r2SCAN+rVV10 run on TiSnSSe3 (space group Cm) finished: length of lattice vector a = 13.84 Å, cell parameter along the b axis = 3.627 Å, lattice parameter c = 6.499 Å, theoretical density = 4.999 g/cm³, ⟨dNN⟩ = 2.555 Å, interaxial angle β in the conventional cell = 117.5 deg